DFT results

Crystal	Space group	Case	Functional	Remark	Result
Pb3CdNb2O9	No. 8	-	G₀W₀@r2SCAN (with r2SCAN's spin-orbit coupling added)	-	minimum vertical band gap from one-shot GW with spin-orbit coupling 4.14 eV; calculated difference between the direct and fundamental band gaps (G0W0+SOC) 0.03 eV
CeIr2Sn2	P4/nmm	-	r2SCAN meta-GGA	the magnetic order is undecided	net spin moment 0.00 Bohr magnetons per atom
Cs4KLiGa2F12	R-3m	-	r2SCAN meta-GGA	-	V/N 17.6 Å³/atom
Mg3TeO6	No. 148	(21-34) surface plane	r2SCAN+rVV10	-	surface energy σ 1.69 J/m2